PBE+D3(BJ) predicts that ZnSnN2 [P-6m2] has a formation energy of 0.74 eV/atom.
GW (G0W0 from PBE) predicts that K3Bi [Fm-3m] (at 2 GPa) has a calculated band gap of 1.38 eV.
DFT (PBE) predicts that Ni3Cd3Se4 [Pm] (on the lattice of Ni3Cd3Te4) has a density of states within about 0.2 eV of the Fermi level of 0.597 states/eV per atom.
DFT (PBEsol) gives KYSn2O6 [Amm2] a mean electron effective mass of 0.23 m_e.